Calculated properties

a free-standing (110) film of 6 cation layers cut from tetragonal (P42/nmc) Hf0.5Zr0.5O2, indexed on a 3.6 × 3.6 × 5.2 Å cell, Hf and Zr in alternate planes, with 1 H2O taken up on each face per 26 Å² cell | r2SCAN+rVV10 (remark: not checked against measurements; the bare film is only metastable; it may have no barrier to the lower form; sensitive to the arrangement of H; only metastable) | ionisation potential shift relative to the clean slab (measured from the bulk valence band maximum, averaged over the two faces) -0.98 eV
vacuum-separated HfO2 (112) slab containing 8 cation planes and constructed from the tetragonal structure (space group P42/nmc), indexed with a = 3.6 Å, b = 3.6 Å, c = 5.2 Å, 1 × (O → NH) per 36 Å² on each surface | HSE06 on r2SCAN+rVV10 geometries (remark: not checked against measurements; the bare film is only metastable; it may have no barrier to the lower form; sensitive to the arrangement of H; only metastable) | ionisation potential shift relative to the clean slab (measured from the bulk valence band maximum, averaged over the two faces) 0.25 eV
free-standing (111) slab of polar orthorhombic (Pca21) ZrO2 with 5 cation layers, polar axis [001], HCl-covered surfaces (1 HCl/46 Å² each) | one-shot HSE06 on r2SCAN+rVV10 orbitals and geometries (remark: not checked against measurements; it may have no barrier to the lower form; sensitive to the arrangement of H; only metastable) | ionisation potential shift relative to the clean slab (measured from the bulk valence band maximum, averaged over the two faces) 0.77 eV
freestanding (100)-oriented film of rocksalt ZnO (Fm-3m, 8 cation layers thick), 2×2 supercell, 4 H2O adsorbed on each surface per 36 Å² cell | one-shot HSE06 on r2SCAN+rVV10 orbitals and geometries (remark: not checked against measurements; sensitive to the arrangement of H) | ionisation potential shift relative to the clean slab (measured from the bulk valence band maximum, averaged over the two faces) 0.51 eV